Simulation summary

When LaNi2Cu4 (I4/mmm) is calculated with r2SCAN, the reflectance at 450 nm is 50 %, the reflectance at 550 nm is 53 %, the reflectance at 633 nm is 54 % and the reflectance at 650 nm is 54 %.
We ran r2SCAN on Mo$_{9}$NiSi$_{6}$ (molybdenum nickel silicide) (I-42m) and found that its reflectance at 450 nm is 52 %, its reflectance at 550 nm is 58 %, its reflectance at 633 nm is 60 % and its reflectance at 650 nm is 61 %.
When Ca$_{3}$Pd$_{4}$Si$_{2}$ (calcium palladium silicide) (C2/m) is calculated with r2SCAN, the reflectance at 450 nm is 48 %, the reflectance at 550 nm is 51 %, the reflectance at 633 nm is 57 % and the reflectance at 650 nm is 59 %.
We ran r2SCAN on Cu$_{3}$SiSe$_{2}$S$_{2}$ (C2) and found that its reflectance at 450 nm is 24 %, its reflectance at 550 nm is 17 %, its reflectance at 633 nm is 13 % and its reflectance at 650 nm is 12 %.
We ran r2SCAN on intermetallic In$_{3}$Sn$_{4}$ (I4/mmm) and found that its reflectance at 450 nm is 88 %, its reflectance at 550 nm is 87 %, its reflectance at 633 nm is 86 % and its reflectance at 650 nm is 86 %.
We ran r2SCAN on intermetallic MnNi$_{5}$Zn$_{4}$ (P4/mmm) and found that its reflectance at 450 nm is 44 %, its reflectance at 550 nm is 55 %, its reflectance at 633 nm is 60 % and its reflectance at 650 nm is 60 %.
When Ti$_{2}$GaC MAX phase (P6$_{3}$/mmc) is calculated with r2SCAN, the reflectance at 450 nm is 47 %, the reflectance at 550 nm is 50 %, the reflectance at 633 nm is 51 % and the reflectance at 650 nm is 51 %.
We ran r2SCAN on intermetallic Mg$_{4}$RhPt$_{2}$ (R-3m) and found that its reflectance at 450 nm is 54 %, its reflectance at 550 nm is 64 %, its reflectance at 633 nm is 63 % and its reflectance at 650 nm is 63 %.
When intermetallic V$_{5}$MnRu$_{4}$ (P4/mmm) is calculated with r2SCAN, the reflectance at 450 nm is 60 %, the reflectance at 550 nm is 57 %, the reflectance at 633 nm is 58 % and the reflectance at 650 nm is 58 %.
When intermetallic CaPdAg$_{3}$ (P2$_{1}$/m) is calculated with r2SCAN, the reflectance at 450 nm is 49 %, the reflectance at 550 nm is 57 %, the reflectance at 633 nm is 69 % and the reflectance at 650 nm is 71 %.
When Y$_{2}$NiGe$_{6}$ (yttrium nickel germanide) (Amm2) is calculated with r2SCAN, the reflectance at 450 nm is 56 %, the reflectance at 550 nm is 58 %, the reflectance at 633 nm is 59 % and the reflectance at 650 nm is 59 %.
We ran r2SCAN on Sc7As2Te2 (Imm2) and found that its reflectance at 450 nm is 33 %, its reflectance at 550 nm is 36 %, its reflectance at 633 nm is 39 % and its reflectance at 650 nm is 39 %.
We ran r2SCAN on intermetallic WMo$_{14}$Al (P4/mmm) and found that its reflectance at 450 nm is 58 %, its reflectance at 550 nm is 57 %, its reflectance at 633 nm is 63 % and its reflectance at 650 nm is 64 %.
We ran r²SCAN+rVV10 on wurtzite HgS (P63mc) and found that its reflectance at 450 nm is 27 %, its reflectance at 550 nm is 25 %, its reflectance at 633 nm is 24 % and its reflectance at 650 nm is 24 %.
We ran r2SCAN on intermetallic Pd$_{6}$Zn$_{2}$Bi (C2/m) and found that its reflectance at 450 nm is 55 %, its reflectance at 550 nm is 61 %, its reflectance at 633 nm is 66 % and its reflectance at 650 nm is 66 %.
We ran r2SCAN on Ba3Mg7In2 (P2/m) and found that its reflectance at 450 nm is 54 %, its reflectance at 550 nm is 60 %, its reflectance at 633 nm is 59 % and its reflectance at 650 nm is 59 %.
When intermetallic BaPd$_{6}$Au$_{6}$ (Immm) is calculated with r2SCAN, the reflectance at 450 nm is 46 %, the reflectance at 550 nm is 51 %, the reflectance at 633 nm is 56 % and the reflectance at 650 nm is 57 %.
When AuTa$_{2}$S$_{4}$ (gold tantalum sulfide) (Imm2) is calculated with r2SCAN, the reflectance at 450 nm is 29 %, the reflectance at 550 nm is 27 %, the reflectance at 633 nm is 31 % and the reflectance at 650 nm is 32 %.
We ran r2SCAN on intermetallic MgTiNiIr (F-43m) and found that its reflectance at 450 nm is 48 %, its reflectance at 550 nm is 46 %, its reflectance at 633 nm is 50 % and its reflectance at 650 nm is 50 %.
When Ni9RuGa2 (P4/mmm) is calculated with r2SCAN, the reflectance at 450 nm is 63 %, the reflectance at 550 nm is 68 %, the reflectance at 633 nm is 70 % and the reflectance at 650 nm is 70 %.
When Sr2MgPd4Si3 (P-4m2) is calculated with r2SCAN, the reflectance at 450 nm is 45 %, the reflectance at 550 nm is 62 %, the reflectance at 633 nm is 64 % and the reflectance at 650 nm is 64 %.
When VFeRuGe (F-43m) is calculated with r2SCAN, the reflectance at 450 nm is 55 %, the reflectance at 550 nm is 53 %, the reflectance at 633 nm is 56 % and the reflectance at 650 nm is 57 %.
When BaYPd2Al4 (Amm2) is calculated with r2SCAN, the reflectance at 450 nm is 47 %, the reflectance at 550 nm is 53 %, the reflectance at 633 nm is 52 % and the reflectance at 650 nm is 51 %.
When intermetallic BaPdCu (P-6m2) is calculated with r2SCAN, the reflectance at 450 nm is 46 %, the reflectance at 550 nm is 44 %, the reflectance at 633 nm is 41 % and the reflectance at 650 nm is 41 %.
When intermetallic Ca$_{2}$ZnGa$_{2}$ (C2/m) is calculated with r2SCAN, the reflectance at 450 nm is 51 %, the reflectance at 550 nm is 56 %, the reflectance at 633 nm is 58 % and the reflectance at 650 nm is 58 %.
When intermetallic Mg$_{4}$Pd$_{2}$In$_{5}$ (P2/m) is calculated with r2SCAN, the reflectance at 450 nm is 79 %, the reflectance at 550 nm is 82 %, the reflectance at 633 nm is 83 % and the reflectance at 650 nm is 83 %.
When Hf3Mo2Pd (Cmmm) is calculated with r2SCAN, the reflectance at 450 nm is 44 %, the reflectance at 550 nm is 54 %, the reflectance at 633 nm is 55 % and the reflectance at 650 nm is 56 %.
When intermetallic HfTiMnFe (F-43m) is calculated with r2SCAN, the reflectance at 450 nm is 42 %, the reflectance at 550 nm is 46 %, the reflectance at 633 nm is 44 % and the reflectance at 650 nm is 44 %.
When intermetallic ScGaSn$_{2}$ (P4/mmm) is calculated with r2SCAN, the reflectance at 450 nm is 66 %, the reflectance at 550 nm is 70 %, the reflectance at 633 nm is 73 % and the reflectance at 650 nm is 73 %.
We ran r2SCAN on intermetallic CaY$_{2}$Ni$_{4}$Al$_{2}$ (C2/m) and found that its reflectance at 450 nm is 53 %, its reflectance at 550 nm is 51 %, its reflectance at 633 nm is 55 % and its reflectance at 650 nm is 55 %.
When Rh3InAl2 (P4/mmm) is calculated with r2SCAN, the reflectance at 450 nm is 46 %, the reflectance at 550 nm is 50 %, the reflectance at 633 nm is 51 % and the reflectance at 650 nm is 51 %.
We ran r2SCAN on YPdGe$_{2}$ (yttrium palladium germanide) (Immm) and found that its reflectance at 450 nm is 49 %, its reflectance at 550 nm is 51 %, its reflectance at 633 nm is 53 % and its reflectance at 650 nm is 53 %.